Crystal	Symmetry	Case	Functional	Remark	Result
amorphous InGaO_x (In/Ga = 1/1)	-	Ga atom (bonded to 5 O at 1.86 to 2.25 Å), defect-free, quenched sample 6	r²SCAN	such values missed their lab check; a learned potential made the glass	⁷¹Ga C_Q -15.7 MHz; electric field gradient asymmetry parameter 0.35
periclase (MgO)	-	nitrogen–lithium defect pair (N_O–Li_Mg), charge 0, spin 1, about C2v symmetry, nucleus: O with 6 Mg at 2.09 to 2.13 Å, 2.96 Å from the atom with the most spin, mean of 4 alike	HSE	the sign means little, as η is near 1	¹⁷O nuclear quadrupole coupling e²Qq/h -0.52 MHz; asymmetry parameter η 1
gas-phase protolysis Pt(CH3)(cod)(OH) + H2O → Pt(cod)(OH)2 + CH4	-	cod: 1,5-cyclooctadiene	PW6B95-D3(BJ)//ωB97X-D3(BJ)	the same calculation in ωB97M-V missed its lab check on activation energies	Δ‡H at 298 K (singlet PES, referenced to separated reactants) 164.9 kJ/mol
one B atom on free-standing pristine monolayer 1H-WSe2	-	at its deepest site	HSE06-D3(BJ) on r2SCAN+rVV10 geometries	a lower site may be missing	net spin magnetic moment μ_s 1 μ_B; calculated electronic bandgap at the Gamma point (periodic sheet, 81 atoms) 0.89 eV
Hf hopping along the coincidence-site interface of Cu(111) with Si-terminated cubic 3C-SiC(111)	-	matched at 13:9 surface cells, rotated by 13.9°, SiC strained by -1.4% and -1.4%	r²SCAN	this method missed its lab check; an idealized interface	substitutional Hf energy relative to the most stable Hf site there 0.00 eV; E(Hf_Cu + V_Cu pair) − E(most stable Hf state there) 0.69 eV
cubic Y2O3	Ia-3, #206	vacancy–hafnium defect pair (V_O–Hf_Y), charge 0, spin 1/2, on the Y site with 6 O at a mean 2.28 Å, about C1 symmetry	DD-PBE0 on HSE06 geometries	-	sum of Hf atomic spin populations 0.06 electrons; sum of O atomic spin populations 0.34 electrons; sum of Y atomic spin populations 0.59 electrons
SiO2(101) (α-cristobalite, 4.9 single silanols/nm²)	-	band of the antisymmetric Mo-Cl stretch of Cl bonded to Mo (the higher in wavenumber of 2 such; one mode per cell) at the reacting site before the step O-MoCl4* + AlMe3 → O-MoMeCl3* + AlMe2Cl (earlier: MoCl5 binds at O-H and loses Cl as HCl), 1.6 nm² cell	GGA-PBEsol	such values missed their lab check in r2SCAN+rVV10	ω_harm 435 cm-1
N2 on Ge(100)-(2×1) bearing an OH–H pair on every dimer in the same-side (non-alternating) arrangement along the row	-	coverage 0.78 per nm², intact	r2SCAN+rVV10	-	surface preparation energy (distortion to the adsorption geometry) 0.01 eV; E(adsorbate in adsorbed geometry) − E(relaxed free adsorbate) 0.00 eV; adsorbate-surface interaction energy E_int at the adsorbed geometry -0.16 eV; nonlocal dispersion contribution to the adsorption energy -0.08 eV; adsorption-induced change in zero-point energy 0.02 eV; highest harmonic vibrational frequency of the adsorbate 2431 cm-1
wurtzite GaN	-	indium–iron defect pair (In_Ga–Fe_Ga), charge +1, spin 2, about Cs symmetry	HSE	-	sum of Fe atomic spin populations 3.79 electrons; sum of Ga atomic spin populations 0.14 electrons; sum of In atomic spin populations 0.01 electrons; sum of N atomic spin populations 0.07 electrons
amorphous GaZnO_x (Ga/Zn = 2/1)	-	Ga atom (neighbours O at 1.88, 1.89 and 1.98 Å; H at 1.55 Å; nearest metal Ga at 3.02 Å; 1.55 Å from the defect) at interstitial H (charge -1; as H on metal; nearest metals Ga at 1.6 Å, Ga at 3.3 Å, Ga at 3.4 Å, Ga at 3.5 Å and Ga at 3.5 Å)	r²SCAN	not checked against measurements; a learned potential made the glass; usually not the lowest form at this charge; without the cell's charged background, about 0.2 eV higher per unit of positive charge; with the core hole its sign may differ	Ga 1s BE shift (initial state only) vs. mean Ga BE of the defect-free film 0.15 eV; Ga 1s binding energy shift in the initial-state approximation, relative to the same atom without the defect -0.60 eV
bond-breaking step HCOOH* → HCOO* + hydrogen adatom on iridium (211) with a preadsorbed CH2CHCH2 density of 1.8 nm⁻²	-	1.09 nm² cell	RPBE//rev-vdW-DF2	the barrier may be too low, as DFT didn't follow the whole path	forward activation barrier from the adsorbed reactant 0.16 eV; activation energy of the reverse reaction from the separately adsorbed products 1.29 eV; ΔE_TS relative to the clean surface (gas-phase reference for both) 0.23 eV
wurtzite-type Al0.67Sc0.33N with yttrium substituted on 16.7% of the cation sites	-	(0001) film at -2% biaxial strain, one quasi-random Al24Sc16Y8N48 cell, lowest unconstrained path found for polarization reversal in 48 formula units	HSE06 on r2SCAN+rVV10 geometries	not checked against measurements	activation barrier for ferroelectric switching 51.3 meV per formula unit
Al3Sc	Pm-3m	L12 structure, in tension along [210], other stresses relaxed	GGA-PBEsol	-	true stress in tension at 1% strain 1.78 GPa; true stress in tension at 2.5% strain 4.17 GPa; true stress in tension at 5% strain 7.22 GPa; true stress in tension at 7.5% strain 8.72 GPa; true stress in tension at 10% strain 9.81 GPa; true stress in tension at 12.5% strain 10.8 GPa
Ti	P63/mmc	interstitial Ni	RPBE on r2SCAN geometries	not checked against measurements	heat of solution of Ni from bulk nickel 1.20 eV
ZnInGaO4	R3m	Na on In's site, ordered model, neutral, 1e20 defects/cm³	PBEsol (partly with r2SCAN force constants) + T-matrix and Boltzmann transport	the same calculation in r2SCAN missed its lab check; the real, disordered material conducts heat much less well	average phonon-defect scattering rate at 0.5 THz 0.20 ns⁻¹; average phonon-defect scattering rate at 1 THz 3.9 ns⁻¹; average phonon-defect scattering rate at 1.5 THz 27 ns⁻¹; average phonon-defect scattering rate at 2 THz 61 ns⁻¹; average phonon-defect scattering rate at 3 THz 96 ns⁻¹; average phonon-defect scattering rate at 4 THz 98 ns⁻¹
monoclinic ZrO2(-111) hydroxylated to 4.5 bridged OH groups/nm²	-	surface Zr atom (bonded to 6 O, and to C of the adsorbate; 1.6 Å below the adsorbate-free surface's top heavy atom) beside intact adsorbed Ru(EtCp)2, coverage 0.75 per nm²	HSE06 ΔSCF on r2SCAN+rVV10 geometries	its lab check passed, but had no case like this; less sure for a transition metal in a compound	XPS chemical shift of Zr 3d5/2 from the substrate component -0.22 eV